When fcc Fe is calculated with r²SCAN (remark: not the ground state), the density of states within about 0.2 eV of the Fermi energy is 0.792 states/eV per atom, the average Fermi velocity is 4.499 10⁵ m/s, the spin polarisation near the Fermi level is -66.83 % and the max. atomic spin moment m_s is 2.924 Bohr magnetons. When it is measured, the ordered moment is 0.7 μB (γ (fcc), for Fe, approximate, metastable γ-Fe at low temperature).

When ZnSiO3 in C2/m is calculated with vdW-DF, the theoretical min. direct gap is 3.454 eV.